First-principles data

- Rb5PCl2 (P4/mmm): PBE+D3(BJ) energy of formation -1.0 eV/atom
- Na3In2F5 (I4/mmm, tetragonal): SevenNet-l3i5 (machine-learned potential) energy of formation -2.3 eV/atom
- InGaN2 (P3m1, trigonal), P3m1 atomic arrangement with 38% mixed pairs: MACE-MPA-0+D3(BJ) (machine-learned potential) energy of formation -0.3 eV/atom
- NbReS2Se2 (P3m1, trigonal): DFT (LDA) (remark: doubtful: it includes the strain energy of another functional's geometry) energy of formation -0.7 eV/atom
- SnSi2C3 (Imm2, orthorhombic): rVV10 (remark: doubtful: it includes the strain energy of another functional's geometry) energy of formation 0.1 eV/atom
- CdZnO2 (P3m1, trigonal): PBE+D3 (remark: doubtful: it includes the strain energy of another functional's geometry) energy of formation -1.2 eV/atom
- SiC7 (P-43m, cubic): LAK energy of formation 0.4 eV/atom
- KVAs (P4/nmm, tetragonal): DFT (LDA) (remark: doubtful: it includes the strain energy of another functional's geometry) energy of formation -0.4 eV/atom
- SrSnO3 (strontium stannate) (Imma, orthorhombic): r2SCAN+D3(BJ) (remark: doubtful: it includes the strain energy of another functional's geometry) energy of formation -2.6 eV/atom
- Sc2NbO5 (Cmc21): MACE-MPA-0 (machine-learned potential) energy of formation -3.3 eV/atom
- TiSSe, two-dimensional structure: RPBE energy of formation -1.2 eV/atom
- InGaAlAs3 (P3m1): DFT-PBE energy of formation -0.3 eV/atom